Computed values

Task: estimate the DFT-r2SCAN result for Cr3PdP4 (chromium palladium phosphide) in Pm.
Answer: d ln μ/d ln V of the magnetic moment μ 1.78 and hydrostatic bulk modulus 97.1 GPa

Q: What does DFT-r2SCAN give for intermetallic Zr3Fe2Ga4 in C2/m?
A: The d ln μ/d ln V of the magnetic moment μ is 0.70 and the hydrostatic bulk modulus is 118 GPa.

Q: What does DFT-r2SCAN give for intermetallic La2ScGa2 in C2/m?
A: The d ln μ/d ln V of the magnetic moment μ is 2.45 and the hydrostatic bulk modulus is 47.7 GPa.

Q: What does DFT-r2SCAN give for Y5Si2Sb in I4/mcm?
A: The d ln μ/d ln V of the magnetic moment μ is -0.66 and the hydrostatic bulk modulus is 63.1 GPa.

Q: What does DFT-r2SCAN give for intermetallic TiNbCo2 in P4/mmm?
A: The d ln μ/d ln V of the magnetic moment μ is 1.11 and the hydrostatic bulk modulus is 178 GPa.

Q: What does DFT-r2SCAN give for BaAg2VS4 (barium silver vanadium sulfide) in I222?
A: The d ln μ/d ln V of the magnetic moment μ is -0.58 and the hydrostatic bulk modulus is 39.0 GPa.

Q: What does DFT-r2SCAN give for intermetallic WMnPt6 in P4/mmm?
A: The d ln μ/d ln V of the magnetic moment μ is 0.31 and the hydrostatic bulk modulus is 253 GPa.

Task: estimate the r2SCAN+rVV10 result for SrNiSb in P63/mmc.
Answer: d ln μ/d ln V of the magnetic moment μ -0.21 and hydrostatic bulk modulus 61.0 GPa

Q: What does DFT-r2SCAN give for intermetallic CoRh7 in Fm-3m?
A: The d ln μ/d ln V of the magnetic moment μ is 1.24 and the hydrostatic bulk modulus is 266 GPa.

Q: What does DFT-r2SCAN give for Mn2AuSe4 (manganese gold selenide) in Fd-3m?
A: The d ln μ/d ln V of the magnetic moment μ is 0.77 and the hydrostatic bulk modulus is 71.2 GPa.

Q: What does DFT-r2SCAN give for intermetallic Ti5Zn2Ga in I4/mmm?
A: The d ln μ/d ln V of the magnetic moment μ is 1.68 and the hydrostatic bulk modulus is 115 GPa.

Task: estimate the DFT-r2SCAN result for C2 P1 Sc4 in Cmcm.
Answer: d ln μ/d ln V of the magnetic moment μ 0.30 and hydrostatic bulk modulus 125 GPa

Q: What does DFT-r2SCAN give for BaNiIr2 in R-3m?
A: The d ln μ/d ln V of the magnetic moment μ is 1.71 and the hydrostatic bulk modulus is 94.2 GPa.

Q: What does DFT-r2SCAN give for intermetallic MgNi2 in Fd-3m?
A: The d ln μ/d ln V of the magnetic moment μ is 2.45 and the hydrostatic bulk modulus is 138 GPa.

Task: estimate the r2SCAN+U result for Fe3CrSn2(PO4)6 in R3.
Answer: d ln μ/d ln V of the magnetic moment μ 0.04 and hydrostatic bulk modulus 109 GPa

Q: What does DFT-r2SCAN give for intermetallic Ti3ZnGa2 in P4/mmm?
A: The d ln μ/d ln V of the magnetic moment μ is 0.94 and the hydrostatic bulk modulus is 121 GPa.